Simulation summary

compound	symmetry	case	observed	theory	result
tetragonal LaBiGa2S6	P4/mmm	-	-	DFT (PBEsol)	ΔH_f -0.6 eV per atom
2H-SnS2	P-3m1	+2% uniaxial strain along [1-100]	unstrained SnS2 (2H, P-3m1): band gap = 2.2 eV (indirect)	GW (G0W0@PBE)	calculated band gap 1.9 eV
orthorhombic Ta2Mo3Co3	Amm2	under an applied pressure of 7.5 GPa	-	PET-OMat-S (machine-learned potential)	volume per atom 14 Å³/atom
CsCoCrF6	C2/m	-	-	r2SCAN meta-GGA	magnetic moment per atom 0.3 μ_B/atom